Simulation summary

[r²SCAN] RbCo2As2 [I4/mmm]: density = 5.80 g/cm³, cohesive energy = 3.54 eV/atom, states at Fermi level = 0.36 per eV per atom
[r2SCAN+rVV10] Ga2SbSe2 [R-3m]: density = 5.14 g/cm³, energy above competing phases = 44 meV/atom, cohesive energy = 3.35 eV/atom
[r2SCAN+U+rVV10] Cu(BF4)F [P212121]: density = 3.65 g/cm³
[r2SCAN+rVV10] SiOSe [I212121]: density = 3.37 g/cm³, energy above competing phases = 157 meV/atom, cohesive energy = 5.08 eV/atom
[r²SCAN] Ti6O [P-31c]: density = 4.73 g/cm³, energy above competing phases = -12 meV/atom, cohesive energy = 5.31 eV/atom, states at Fermi level = 0.53 per eV per atom
[r²SCAN] Ac2Ti2O7 [Cmc21]: density = 7.51 g/cm³, cohesive energy = 6.94 eV/atom
[r²SCAN] Ca4PtO6 [R-3c]: density = 5.34 g/cm³, cohesive energy = 5.40 eV/atom
[r²SCAN] Na5AgP2 [Pmn21]: density = 2.59 g/cm³, energy above competing phases = 26 meV/atom, cohesive energy = 2.30 eV/atom
[r2SCAN+rVV10] Cu2CdP8 [C2/c]: density = 4.00 g/cm³, energy above competing phases = 131 meV/atom, cohesive energy = 3.48 eV/atom, states at Fermi level = 0.24 per eV per atom
[GGA-PBEsol] Sc3CuO [Pm-3m]: density = 4.53 g/cm³, energy above competing phases = 90 meV/atom, states at Fermi level = 0.93 per eV per atom
[r²SCAN] Li2BaTe2 [Pnma]: density = 4.58 g/cm³, energy above competing phases = 25 meV/atom, cohesive energy = 3.49 eV/atom
[r2SCAN+rVV10] Mg3GeTe [P3m1]: density = 3.66 g/cm³, energy above competing phases = 115 meV/atom, cohesive energy = 2.91 eV/atom
[r2SCAN+rVV10] PrNdTe2 [R3m]: density = 6.95 g/cm³, energy above competing phases = 1 meV/atom, states at Fermi level = 0.31 per eV per atom
[r²SCAN] TbB3O6 [P1]: density = 4.20 g/cm³
[r2SCAN+rVV10] In4Se2S3 [C2/m]: density = 5.70 g/cm³, energy above competing phases = 65 meV/atom, cohesive energy = 3.46 eV/atom, states at Fermi level = 0.24 per eV per atom
[r²SCAN] Se6S2 [Fddd]: density = 3.46 g/cm³, energy above competing phases = 14 meV/atom, cohesive energy = 2.62 eV/atom
[r²SCAN] NiHf6N4 [Cmcm]: density = 13.39 g/cm³, energy above competing phases = 4 meV/atom, cohesive energy = 7.17 eV/atom, states at Fermi level = 0.37 per eV per atom
[HSE] Ca4ZnAl2Si3Te2 [P63/mmc]: density = 3.47 g/cm³, energy above competing phases = 29 meV/atom
[r²SCAN] Pt6AsS11 [P2/m]: density = 7.29 g/cm³, energy above competing phases = 20 meV/atom, cohesive energy = 4.30 eV/atom
[r²SCAN] CaPdO2 [C2/m]: density = 5.65 g/cm³, energy above competing phases = 107 meV/atom, cohesive energy = 4.83 eV/atom
[r2SCAN+rVV10] NaLiCdTe2 [P3m1]: density = 4.70 g/cm³, cohesive energy = 2.73 eV/atom
[r²SCAN] LaNdO2(O2) [Cm]: density = 6.39 g/cm³, energy above competing phases = 3 meV/atom
[r2SCAN+rVV10] BiScO4 [P-421m]: density = 6.86 g/cm³, energy above competing phases = 39 meV/atom, cohesive energy = 5.21 eV/atom
[r2SCAN+rVV10] Si3B4O12 [C2]: density = 2.44 g/cm³, energy above competing phases = 31 meV/atom, cohesive energy = 6.63 eV/atom
[r2SCAN+U] Cu3Ti2O6 [C2/m]: density = 4.59 g/cm³, energy above competing phases = 60 meV/atom
[r2SCAN+U] 2H-CuInO2 [P63/mmc]: density = 6.37 g/cm³, energy above competing phases = 10 meV/atom
[r2SCAN+rVV10] BaAgBiSe3 [P21/m]: density = 6.69 g/cm³, energy above competing phases = 8 meV/atom, cohesive energy = 3.71 eV/atom
[r²SCAN] Zr5N4 [I4/m]: density = 7.02 g/cm³, energy above competing phases = 5 meV/atom, cohesive energy = 7.05 eV/atom, states at Fermi level = 0.52 per eV per atom
[r²SCAN] CsZnAlAs2 [I-4m2]: density = 4.75 g/cm³, energy above competing phases = -51 meV/atom, cohesive energy = 2.94 eV/atom
[r2SCAN+rVV10] Y4Te3I [Cmmm]: density = 6.04 g/cm³, energy above competing phases = 143 meV/atom, cohesive energy = 4.60 eV/atom, states at Fermi level = 0.54 per eV per atom
[r2SCAN+U] FeGaRh2O6 [Pmmn]: density = 6.66 g/cm³
[r²SCAN] RhGa6 [Ccce]: density = 7.40 g/cm³, energy above competing phases = 42 meV/atom, cohesive energy = 3.44 eV/atom, states at Fermi level = 0.29 per eV per atom